DFT results

ωB97M(2)//PBE0-D3(BJ) predicts that the gas-phase reaction Rh(EtCp)(chd) → Rh(cyclo[CH2CHCHCHCHCH])(EtCp) + H (chd: 1,3-cyclohexadiene) (remark: not checked against measurements) has a heat of reaction, ΔH, at 298 K of 352.8 kJ/mol.